According to HSE06, Ti2Ni (I4/mmm) has a density of states within about 0.2 eV of the Fermi level of 0.517 states/eV per atom and a mean Fermi velocity of 4.978 10⁵ m/s. According to M06-2X, La2Mn2O3Te2 (Immm) has a calculated smallest direct gap of 5.192 eV and a largest spin moment on one atom of 4.561 μB. According to PET-MAD-S 1.6+D3(BJ) (machine-learned potential), CaMgS$_{2}$O$_{8}$ (R$\bar{3}$) has an elastic constant C44 of 44.84 GPa, a Poisson's ratio (Hill average) of 0.268, a longitudinal speed of sound in a polycrystal of 6.459 km/s, a transverse speed of sound in a polycrystal of 3.638 km/s and an elastic Debye temperature of 543.5 K. According to LAK, ScRhNiZn (F$\bar{4}$3m) has a mean Fermi velocity of 3.393 10⁵ m/s. At the HSE06 level, CaZr$_{2}$Ir$_{2}$ (I4/mmm) (+3% biaxial strain in the (001) plane) shows a density of states within about 0.2 eV of the Fermi level of 0.623 states/eV per atom, an energy relative to the unstrained cell of 19.57 meV/atom and a mean in-plane stress, positive in tension of 4.517 GPa. At the vdW-DF2 level, ordered Mg$_{0.25}$Hg$_{0.75}$S$_{0.5}$Te$_{0.5}$ (R3m) (+2% biaxial strain in the (0001) plane) shows an energy relative to the unstrained cell of 4.664 meV/atom and a mean in-plane stress, positive in tension of 1.089 GPa. According to vdW-DF-cx, ScNbO$_{4}$ (scandium niobate) (C2/m) (remark: doubtful: it includes the strain energy of another functional's geometry) has a formation energy of -3.28 eV per atom. According to LDA, LaGe$_{2}$NbO$_{8}$ (I$\bar{4}$m2) has a calculated band gap of 2.43 eV. At the SCAN+rVV10 level, Rb$_{4}$RuO$_{4}$ (C2/m) (remark: doubtful: it includes the strain energy of another functional's geometry) shows a formation energy of -1.44 eV per atom. At the PET-OMat-S (machine-learned potential) level, NaAgLiSb (P6$_{3}$mc) (+1% biaxial strain in the (0001) plane, other dimensions held) (remark: without LO-TO splitting) shows a highest zone-center phonon frequency of 299 cm⁻¹. According to PBEsol, ordered Ga$_{0.25}$Al$_{0.75}$P$_{0.75}$Sb$_{0.25}$ (Amm2) has a formation energy of -0.38 eV per atom. At the PET-OMat-S (machine-learned potential) level, LaNi$_{2}$Si (Pmmn) shows a bulk modulus of 92 GPa.